[PET-OMAD-S (machine-learned potential)] orthorhombic AgScSnS4 (Imma): minimum optical phonon frequency ω_min at the Γ point (imaginary modes negative) = 58.99 cm^-1, average κ_L at 300 K = 2.238 W/m-K, direction-averaged lattice contribution to the thermal conductivity at 300 K with every element isotopically pure = 2.246 W/m-K
[EAM (force field)] orthorhombic Au3Cu5 (Cmmm), +1.2% (001) biaxial strain: minimum optical phonon frequency ω_min at the Γ point (imaginary modes negative) = 70.30 cm^-1